Computed values

r²SCAN gives Ho(TeO3)Cl [Pnma] (at 300 K) a phononic part of the thermal conductivity for heat flow along the crystallographic a axis of 0.90 W m⁻¹ K⁻¹, a κ_L along b of 2.8 W m⁻¹ K⁻¹ and a phonon thermal conductivity parallel to c of 1.7 W m⁻¹ K⁻¹. r²SCAN gives KNa3WO5 [C2/m] (at 300 K) a third-order anharmonic force in classically sampled thermal configurations as a percent of the harmonic force of 19, a percent 4-phonon contribution to τ⁻¹ of heat-carrying phonons of 17 and a coherence contribution to lattice thermal conductivity in percent of 16.